{"compound": "interstitial O in amorphous InGaZnO4", "system": "at a site where it rests at charge 0 as a peroxide ion, with O bonded to Zn at 1.95 Å, Zn at 2.06 Å, and O bonded to Ga at 1.90 Å, In at 2.32 Å", "method": "HSE06 (relaxed in HSE06)", "remark": "a learned potential made the glass; not checked against measurements, and a related check on crystals missed; one site in one model", "(-/0) defect level below the bottom of the conduction band [eV]": -0.05, "(2-/-) defect level below the bottom of the conduction band [eV]": 1.56, "(2-/0) defect level above the top of the valence band [eV]": 1.76, "(-/0) defect level above the top of the valence band [eV]": 2.56, "(2-/-) defect level above the top of the valence band [eV]": 0.96}
{"compound": "α-cristobalite SiO₂(101) slab bearing 4.9 NH₂ per square nanometer of surface", "system": "cell's unreacted N-H bonds (2, held in place) around the step N-H* + HfCl4 → N-HfCl3* + HCl, simulation cell of 1.6 nm²", "method": "PBEsol Born charges", "remark": "not checked against measurements; one of several forms of this termination; the product may have lower forms; rough, from few k-points", "integrated molar absorption coefficient summed over their IR stretching bands (after the step, field normal to the surface) [km/mol]": 11}